Compound; Theory; Remark; Result
SiBr2I2(ads) → SiBrI2(ads) + Br(ads) on tetragonal MoSi2(110) (Mo/Si termination); harmonic transition-state theory on rev-vdW-DF2; "this method missed its lab check on barriers; the barrier may be too low, as DFT didn't follow the whole path"; "log10 of the forward rate constant in s⁻¹ (200 °C) 9.9; log10 of the forward rate constant in s⁻¹ (300 °C) 10.4; log10 of the forward rate constant in s⁻¹ (400 °C) 10.7; log10 of the backward rate constant in s⁻¹ (300 °C, per site at unit coverages) 3.0; log10 of the reaction probability per collision from the gas (300 °C) 0.0"
the reaction Al(CH3)(Cp)* → Al(Cp)* + CH3* on Al-terminated Ni2Al3(10-11); harmonic transition-state theory on RPBE//rev-vdW-DF2; the barrier may be too low, as DFT didn't follow the whole path; "log10 of the forward rate constant in s⁻¹ (200 °C) 12.9; log10 of the forward rate constant in s⁻¹ (300 °C) 13.1; log10 of the forward rate constant in s⁻¹ (400 °C) 13.1; log10 of the backward rate constant in s⁻¹ (300 °C, per site at unit coverages) 2.8"